Simulation summary

- wurtzite ZnO (P63mc), As on O's site, charge -1: DFT-PBEsol distance from As to Zn (the 3 nearest Zn) 2.27 Å, stretching force constant between As and Zn (the 3 nearest Zn) 9.7 eV/Å², distance from As to Zn (the 4th nearest Zn) 2.29 Å, stretching force constant between As and Zn (the 4th nearest Zn) 8.7 eV/Å²